DFT results

amorphous InGaZnO4 (cooled at 270 K/ps), In atom (bonded to 5 O; 2.84 Å from the defect) at an O vacancy holding one H (charge +1; as H on metal; the missing O was bonded to 2 In, 1 Ga and 1 Zn; nearest metals Ga at 1.8 Å, Zn at 2.2 Å, In at 2.6 Å, In at 2.8 Å and Ga at 3.3 Å) / HSE06 on r²SCAN geometries (remark: such values missed their lab check, which had only other elements; a learned potential made the glass) / C_Q (e²qQ/h) of ¹¹⁵In: -338 MHz